First-principles data

1. clean (100)-oriented TiN surface, inhibitor layer of thiophene (bound by thiophene → C4H3S* + ½ H2), surface cell area 1.78 nm²: optB88-vdW//r2SCAN+rVV10 (remark: r2SCAN+rVV10 missed its lab check on layers' densities and losses; its electronic state is in doubt; this layer may not form) differential adsorption reaction energy per molecule, 3.4 → 3.9 molecules/nm² (negative = exothermic) -0.40 eV, differential adsorption reaction energy per molecule, 3.9 → 4.5 molecules/nm² (negative = exothermic) 0.15 eV
2. reaction [Pt(NH<sub>3</sub>)<sub>2</sub>(H<sub>2</sub>O)<sub>2</sub>]²⁺ + NH<sub>3</sub> ⇌ [Pt(NH<sub>3</sub>)<sub>3</sub>(H<sub>2</sub>O)]²⁺ + H<sub>2</sub>O in aqueous solution: r2SCAN-D4/SMD//B3LYP-D4 with no outer waters (remark: the same calculation in ωB97M-V/SMD missed its lab check; the method's mean absolute error on like measurements is 8.8 log units) log10 of the stability constant at 25 °C 13.9